When NbV$_{4}$C$_{3}$ (niobium vanadium carbide) [P6$_{3}$/mmc] (under an applied pressure of 5 GPa) is calculated with LDA, the N(E) within ~0.4 eV of E$_{F}$ is 0.615 states/eV per atom.